DFT results

formula	symmetry	case	method	remark	result
In4Al3As4Bi3	R3m	on the lattice of In4Al3As4Sb3	DFT-PBEsol	-	density of states within about 0.4 eV of the Fermi energy 0.130 states/eV per atom
Ti3Al7	C2/m	biaxially strained by -3.6% in the (001) plane	WC	-	density of states within about 0.2 eV of the Fermi energy 0.466 states/eV per atom
TaWMo3	Cm	-3.6% biaxial strain in the (001) plane, other dimensions held	DFT-r2SCAN	-	density of states within about 0.2 eV of the Fermi energy 0.427 states/eV per atom; energy relative to the unstrained structure 87.83 meV/atom; avg. in-plane stress (+ = tension) -26.02 GPa
PbNb6O16	Amm2	-	DFT-r2SCAN	-	E_f -2.76 eV per atom
Pb3ZrTi2O9	P4/mmm	-	rSCAN	-	CBM effective mass 0.79 m_0
Xe	P6_3/mmc	-	rVV10	-	Voigt–Reuss–Hill shear modulus 3.13 GPa; VRH Young's modulus 8.03 GPa; structural energy difference ΔE relative to the fcc phase -0.05 meV/atom; νH 0.280
LaZnSn2	P21/m	-	DFT-PBEsol	-	average distance from the Sn site to its first coordination shell 2.748 Å
Ta2InSe2S2	Imm2	-	DFT-r2SCAN	-	a-axis lattice constant 3.426 Å; cell parameter along the b axis 16.06 Å; lattice parameter c 5.884 Å; density 7.168 g/cm³; mean nearest-neighbour (NN) spacing 2.592 Å
C6Br6	P2_1/c	-	rVV10	-	average volume per atom 21.2 Å3/atom
W2Co3PtNi2	Pmm2	on the lattice of Fe2Co3PtNi2	DFT-r2SCAN	-	K0 343 GPa
C18H10Cl2O2Se2	P-1	at p = 1 GPa	r2SCAN+D3(BJ)	-	a-axis lattice constant 3.753 Å; cell parameter along the b axis 8.660 Å; lattice parameter c 11.15 Å; density 2.240 g/cm³; mean nearest-neighbour (NN) spacing 1.274 Å; minimum first-shell coordination distance d_min of Cl 1.736 Å
ordered Zr0.5Hf0.5O2	R-3m	-	DFT-r2SCAN	-	a-axis lattice constant 3.580 Å; lattice parameter c 17.54 Å; density 8.541 g/cm³; mean nearest-neighbour (NN) spacing 2.183 Å
NaScTi2O6	R3	-	DFT-PBEsol	doubtful	direction-averaged hole mass mh (harmonic mean) 2.430 m_0
CaRuPb2O6	R-3	-	mBEEF	-	theoretical energy band gap 0.00 eV
IrSbP	P2_1/c	biaxially strained by +1.6% in the (001) plane	DFT-HSE06	-	theoretical energy band gap 1.47 eV
ordered TiTe1.25S0.75	Cm	fixed Hf4Te5S3 cell	TM	-	theoretical energy band gap 0.00 eV